AuCuRb2Br6 (space group C2/m, no. 12) was studied in HSEsol, where its enthalpy of formation equals -0.98 eV atom⁻¹.

Within r2SCAN+U, VBr3 (space group P-1) is found to have an enthalpy of formation of -1.05 eV atom⁻¹. When VBr3 (R-3) is measured, the formation enthalpy is -433.5 kJ/mol (298 K).

Within r²SCAN, ScZnKTe3 (space group Cmcm, no. 63) is found to have an enthalpy of formation of -1.17 eV atom⁻¹.

Within PBE, RuPS (space group P2_1/c, no. 14) is found to have an enthalpy of formation of -0.60 eV atom⁻¹.